Calculated properties

When Mg2LaPtGa (I4mm) is calculated with PET-MAD-S 1.6 (machine-learned potential), the Hill-averaged shear modulus GH is 19.71 GPa, the Hill-averaged Young's modulus is 54.18 GPa, the C11 is 89.74 GPa, the C12 is 64.02 GPa, the C13 is 60.08 GPa and the C33 is 100.4 GPa. When CdBe4S2Se3 (Imm2) is calculated with PET-MAD-S 1.6 (machine-learned potential), the Hill-averaged shear modulus GH is 43.88 GPa, the Hill-averaged Young's modulus is 110.4 GPa, the isotropic Poisson ratio (VRH) is 0.258, the polycrystalline P-wave velocity is 5.687 km s⁻¹, the transverse acoustic velocity vT in polycrystalline form is 3.247 km s⁻¹ and the Debye temperature from elastic wave velocities is 410.4 K. We ran PET-OMat-S (machine-learned potential) on AuPd2Sn (P4/mmm) and found that its Hill-averaged shear modulus GH is 29.43 GPa, its Hill-averaged Young's modulus is 82.27 GPa, its C11 is 162.5 GPa, its C12 is 109.6 GPa, its C13 is 126.8 GPa and its C33 is 157.8 GPa. When PbHg3S4 (I-42m) is calculated with MACE-MPA-0 (machine-learned potential), the Hill-averaged shear modulus GH is 2.70 GPa, the Hill-averaged Young's modulus is 7.92 GPa, the C11 is 46.54 GPa, the C12 is 35.55 GPa, the C13 is 35.09 GPa and the C33 is 43.44 GPa. We ran PET-OMAD-S+D3(BJ) (machine-learned potential) on ordered Mg0.25Zn0.75S0.75Te0.25 (P3m1) and found that its Hill-averaged shear modulus GH is 21.95 GPa, its Hill-averaged Young's modulus is 59.14 GPa, its C11 is 93.34 GPa, its C12 is 50.77 GPa, its C13 is 41.27 GPa and its C33 is 131.1 GPa. When ordered TaHfGe0.5Si0.5 (P4mm) is calculated with PET-MAD-S 1.6 (machine-learned potential), the Hill-averaged shear modulus GH is 47.26 GPa, the Hill-averaged Young's modulus is 128.6 GPa, the C11 is 192.2 GPa, the C12 is 156.8 GPa, the C13 is 82.74 GPa and the C33 is 367.7 GPa. When Mo2W7 (P-3m1) is calculated with MACE-MPA-0 (machine-learned potential), the Hill-averaged shear modulus GH is 144.1 GPa, the Hill-averaged Young's modulus is 380.4 GPa, the C11 is 538.6 GPa, the C12 is 253.5 GPa, the C13 is 266.2 GPa and the C33 is 529.1 GPa. When Cd2Hg4TeS3Se2 (P1) is calculated with PET-OMAD-S (machine-learned potential), the Hill-averaged shear modulus GH is 14.15 GPa, the Hill-averaged Young's modulus is 38.92 GPa, the maximum zone-centre phonon frequency ω_max of the modelled cell is 272.6 cm^-1, the energy of mixing ΔE_mix (reference states: CdHg2S2Se and CdHg2Te2Se, both in space group Cmc21) is 8.657 meV/atom, the isotropic Poisson ratio (VRH) is 0.375 and the polycrystalline P-wave velocity is 3.169 km s⁻¹. We ran PET-MAD-S 1.6 (machine-learned potential) on MgCd2STe2 (P3m1) and found that its Hill-averaged shear modulus GH is 15.25 GPa, its Hill-averaged Young's modulus is 40.81 GPa, its C11 is 64.40 GPa, its C12 is 29.91 GPa, its C13 is 28.30 GPa and its C33 is 76.17 GPa. When RbLaO2 (P63/mmc) is calculated with MACE-MPA-0 (machine-learned potential), the Hill-averaged shear modulus GH is 32.78 GPa, the Hill-averaged Young's modulus is 83.61 GPa, the C11 is 143.1 GPa, the C12 is 51.92 GPa, the C13 is 23.10 GPa and the C33 is 95.32 GPa. When CsKCd2SPo2 (Cm) is calculated with DFT-LDA, the Hill-averaged shear modulus GH is 7.84 GPa, the Hill-averaged Young's modulus is 20.76 GPa, the maximum zone-centre phonon frequency ω_max of the modelled cell is 314.1 cm^-1, the energy of mixing ΔE_mix (reference states: Cs2Cd2SPo2 and K2Cd2SPo2, both in space group C2/m) is -1.012 meV/atom, the isotropic Poisson ratio (VRH) is 0.324 and the polycrystalline P-wave velocity is 2.276 km s⁻¹. When CuAl2Se4 (I-42m) is calculated with PET-OMAD-S (machine-learned potential), the Hill-averaged shear modulus GH is 14.65 GPa, the Hill-averaged Young's modulus is 39.24 GPa, the C11 is 56.87 GPa, the C12 is 44.74 GPa, the C13 is 28.05 GPa and the C33 is 53.70 GPa. When LaPtSb (P3m1) is calculated with PET-MAD-S 1.6 (machine-learned potential) (remark: doubtful), the Hill-averaged shear modulus GH is 27.54 GPa, the Hill-averaged Young's modulus is 74.38 GPa, the C11 is 149.7 GPa, the C12 is 113.9 GPa, the C13 is 42.53 GPa and the C33 is 99.70 GPa. When SrPdCd (P-6m2) is calculated with SevenNet-l3i5 (machine-learned potential), the Hill-averaged shear modulus GH is 12.68 GPa, the Hill-averaged Young's modulus is 34.25 GPa, the C11 is 81.70 GPa, the C12 is 59.37 GPa, the C13 is 28.46 GPa and the C33 is 29.40 GPa. When Mg2RhIn3 (R-3m) is calculated with PET-MAD-S 1.6 (machine-learned potential), the Hill-averaged shear modulus GH is 28.57 GPa, the Hill-averaged Young's modulus is 76.60 GPa, the C11 is 104.3 GPa, the C12 is 61.21 GPa, the C13 is 60.83 GPa and the C33 is 159.1 GPa. When Pb4HgS3Se2 (I4mm) is calculated with PET-OMat-S (machine-learned potential), the Hill-averaged shear modulus GH is 19.68 GPa, the Hill-averaged Young's modulus is 50.00 GPa, the C11 is 80.56 GPa, the C12 is 45.97 GPa, the C13 is 18.09 GPa and the C33 is 38.43 GPa.